Simulation summary

At the mBEEF level, MgSc2ZrO (#123) shows a mean density of states in a window of roughly ±0.2 eV centred on EF of 0.632 states/eV per atom.

At the r²SCAN+rVV10 level, Cs2CuNiCl6 (#164) shows a mean density of states in a window of roughly ±0.2 eV centred on EF of 0.517 states/eV per atom, a spin polarization around the Fermi energy of -100 % and a largest on-site spin moment of 1.582 μ_B.

According to WC, WZn7 (Fm-3m) has a mean density of states in a window of roughly ±0.2 eV centred on EF of 0.266 states/eV per atom.

At the r²SCAN-L level, Ir2Si (#225) shows a mean density of states in a window of roughly ±0.2 eV centred on EF of 0.844 states/eV per atom and a ⟨vF⟩ of 6.312 10⁵ m/s.

According to vdW-DF-C09, HfIr5Cd4 (#123) has a mean density of states in a window of roughly ±0.2 eV centred on EF of 0.630 states/eV per atom.

At the MS-PBEl level, MnFe2 (#63) shows a mean density of states in a window of roughly ±0.2 eV centred on EF of 1.137 states/eV per atom.

According to LDA, Hf3NbC2Si2 (#156) ([1-100] axis strained uniaxially by +4.5%) has a mean density of states in a window of roughly ±0.2 eV centred on EF of 0.418 states/eV per atom.

At the PBEsol level, FeAlSi2 (#63) ([001] axis strained uniaxially by +1.5%) shows a mean density of states in a window of roughly ±0.2 eV centred on EF of 0.371 states/eV per atom, a strain energy per atom of 1.987 meV per atom and a tension-positive uniaxial stress of 3.417 GPa.

According to PBEsol, TiW3C2N2 (#156) has a mean density of states in a window of roughly ±0.2 eV centred on EF of 0.394 states/eV per atom, a spin polarization around the Fermi energy of -6.31 % and a largest on-site spin moment of 0.247 μ_B.

According to LDA, Au3PS4 (P-43m) has a mean density of states in a window of roughly ±0.2 eV centred on EF of 0.166 states/eV per atom.

At the LDA level, DyHgPb (#216) shows a mean density of states in a window of roughly ±0.2 eV centred on EF of 6.206 states/eV per atom, a ⟨vF⟩ of 0.449 10⁵ m/s, a spin polarization around the Fermi energy of -92.90 % and a largest on-site spin moment of 4.481 μ_B.

According to rSCAN, Ti3SiC (Pm-3m) has a mean density of states in a window of roughly ±0.2 eV centred on EF of 0.932 states/eV per atom.